## Zn2SnSiN4 [I-4]
r²SCAN+D3(BJ) results
harmonic average of the effective mass of holes over crystal directions: 1.155 m_e

## NaLi3H4Se4 [C2]
PBEsol+D3 results
harmonic average of the effective mass of holes over crystal directions: 0.893 m_e